Formula, Space group, Functional, Result
Ga3 N5 Ti1 Zn1, P1, r2SCANh, V/N 11.5 Å³/atom
C13 O2 Sr2, P321, r2SCAN+rVV10, interlayer sliding barrier 0.02 meV/Å^2; interlayer slip barrier (harder-to-shear interface if there are two) 0.02 meV/Å^2